Relaxed structures from a DFT study of Sr on Hf's site next to Y on Hf's site in HfZrO4 (Pc); polar orthorhombic phase, Hf and Zr in alternate (001) planes

They can include metastable forms, forms that only their symmetry keeps from distorting, and reference structures, such as a clean host or a free molecule. Many lattices were held, and may come from another functional. Learned potentials proposed many of the starting structures, and made any amorphous part.

A supercell with the defect (22 Hf, 96 O, 1 Sr, 1 Y and 24 Zr atoms, charge -1), relaxed in r2SCAN:
144
Lattice="-5.2731 -10.1022 5.0861 -5.25 5.0511 -10.1482 5.2808 -5.0511 -10.1641" pbc="T T T"
Zr -0.135 -1.157 -17.791
O -1.352 -4.843 -16.51
O -1.37 0.209 -16.451
O -0.704 -2.186 -15.946
Hf -2.404 -6.202 -15.259
Hf 0.202 -3.874 -15.27
Hf -2.419 -1.17 -15.215
O -3.815 -5.251 -13.969
O -1.185 -4.822 -13.973
O -3.807 -0.183 -13.958
O -1.178 0.207 -13.946
O -1.908 -7.227 -13.465
O 0.702 -2.876 -13.467
O -4.533 -2.877 -13.411
O -1.932 -2.153 -13.402
O -4.471 -7.864 -13.082
Zr 2.47 -3.904 -12.778
Zr -2.787 -8.916 -12.663
Zr -0.16 -6.248 -12.737
Zr -2.758 -3.869 -12.686
Zr -0.144 -1.182 -12.695
Zr -2.774 1.199 -12.664
Zr -5.433 -6.194 -12.619
O 3.754 -4.986 -11.534
O -4.027 -10.311 -11.367
O -1.388 -9.911 -11.388
O 1.186 -5.331 -11.443
O -4.008 -5.231 -11.381
O -1.401 -4.866 -11.416
O -4.03 -0.191 -11.403
O -1.424 0.183 -11.4
O 1.934 -3.045 -10.985
O -0.728 -7.242 -10.885
O -3.337 -2.861 -10.862
O -5.959 -2.203 -10.889
O -0.686 -2.197 -10.875
O -3.325 2.165 -10.807
O -3.285 -7.964 -10.71
O -5.943 -7.185 -10.729
Hf -5.075 -8.922 -10.154
Hf 0.189 -8.903 -10.204
Hf 2.796 -6.231 -10.173
Hf 0.184 -3.937 -10.21
Hf -2.45 -1.176 -10.158
Hf -2.45 -11.278 -10.145
Hf -2.452 -6.228 -10.139
Hf -5.076 -3.879 -10.131
Hf -5.077 1.182 -10.144
O -3.833 -10.305 -8.86
O -1.209 -9.854 -8.874
O -3.836 -5.251 -8.872
O 1.354 -5.262 -8.906
O -6.46 -4.854 -8.861
O -1.203 -4.852 -8.88
O -3.843 -0.214 -8.894
O -6.462 0.18 -8.897
O -1.255 0.205 -8.897
O 3.908 -4.965 -8.818
O 0.836 -2.748 -8.512
O 0.699 -7.945 -8.374
O 3.338 -7.27 -8.363
O -7.161 -2.176 -8.392
O -1.909 -2.183 -8.352
O -1.884 -12.274 -8.344
O -4.566 -7.948 -8.289
O -7.214 -7.199 -8.292
O -1.953 -7.198 -8.306
O -4.542 -2.895 -8.333
O -4.581 2.148 -8.313
Zr -0.038 -11.236 -7.821
Zr -2.874 -8.885 -7.616
Zr 2.503 -8.914 -7.627
Zr -0.161 -6.269 -7.618
Zr -5.432 -6.206 -7.6
Zr -8.036 -3.874 -7.595
Zr -2.767 -3.884 -7.604
Zr 2.471 -3.94 -7.611
Zr -5.401 -1.186 -7.623
Zr -0.178 -1.159 -7.619
Zr -2.795 1.194 -7.634
O 1.262 -10.227 -6.4
O -9.181 -5.332 -6.385
O -4.008 -0.19 -6.353
O -1.387 0.195 -6.354
O -4.129 -10.21 -6.334
O -4.017 -5.259 -6.326
O 1.221 -5.259 -6.329
O -1.389 -4.906 -6.321
O -6.618 -4.812 -6.312
O -1.263 -10.189 -6.248
O -8.524 -2.709 -5.949
O -0.8 -11.551 -5.843
O -3.34 -7.939 -5.774
O 1.92 -7.891 -5.777
O -0.763 -7.376 -5.835
O -6.002 -7.206 -5.791
O -3.329 -2.875 -5.799
O 1.918 -2.873 -5.784
O -0.714 -2.223 -5.84
O -5.912 -2.147 -5.768
O -3.332 2.184 -5.777
Sr 0.025 -13.763 -5.077
Hf -5.15 -8.873 -5.052
Hf -7.757 -6.172 -5.062
Hf -2.456 -6.234 -5.068
Hf -5.075 -3.872 -5.073
Hf 0.191 -3.872 -5.06
Hf -2.44 -1.184 -5.096
Hf 0.227 -8.955 -5.024
Y -2.8 -11.398 -4.844
O -3.856 -0.223 -3.853
O -1.196 0.17 -3.858
O -3.816 -5.21 -3.83
O -1.183 -4.877 -3.825
O -6.468 -4.849 -3.806
O -4.009 -10.127 -3.68
O -1.247 -9.838 -3.741
O -9.086 -5.272 -3.725
O -4.555 -7.824 -3.288
O 0.689 -2.886 -3.253
O -1.923 -2.195 -3.32
O -7.198 -7.221 -3.241
O -1.933 -7.178 -3.249
O -4.565 -2.896 -3.25
O -1.811 -12.387 -3.138
Zr -2.769 -3.86 -2.55
Zr -2.784 -8.87 -2.51
Zr -5.431 -6.2 -2.528
Zr -0.133 -6.219 -2.543
Zr -0.137 -1.153 -2.509
O -4.029 -5.239 -1.276
O -1.386 -4.858 -1.272
O -4.033 -10.314 -1.23
O -1.423 -9.893 -1.203
O -3.362 -7.898 -0.703
O -5.973 -7.22 -0.671
O -3.353 -2.885 -0.719
O -0.726 -2.202 -0.707
Hf -2.474 -11.279 0.024
Hf -5.091 -8.949 -0.013
Hf -2.418 -6.226 -0.031
O -3.853 -10.273 1.249
O -3.823 -5.232 1.206
O -4.59 -7.959 1.81
